Simulation summary

Crystal & System & Theory & Remark & Result \\
\hline
OH-terminated amorphous SiO2 (4.1 OH nm⁻²) & reaction O-H* + Hf(MeCp)2Me(OMe) → O-Hf(MeCp)2Me* + MeOH (Hf(MeCp)2Me(OMe) = methoxo(methyl)bis(methylcyclopentadienyl)hafnium) at a full inhibitor layer of acetic acid (bound by AcOH + OH* → C2H3O2* + H2O; 3.4 per nm²), 1.45 nm² slab cell, gas phase at 10 Pa & transition-state theory on rev-vdW-DF2//r2SCAN+rVV10 & not checked against measurements; a spectator ligand has slipped on or left its metal; from a constrained structure, not a true saddle; one patch of a glass that a learned potential made; the slab has a lower form; with estimated vibrations & log10 of the site-normalized net reaction rate in s⁻¹ at 150 °C, with competing channels neglected -21.5; log10 of the site-normalized net reaction rate in s⁻¹ at 250 °C, with competing channels neglected -18.3; log10 of the site-normalized net reaction rate in s⁻¹ at 350 °C, with competing channels neglected -16.2 \\
Ca vacancy on Al-terminated I4/mmm Al4Ca(112) & unreconstructed surface, lowest-energy termination & RPBE & not checked against measurements & effective energy of formation at 300 °C with respect to the bulk stoichiometric crystal 0.75 eV \\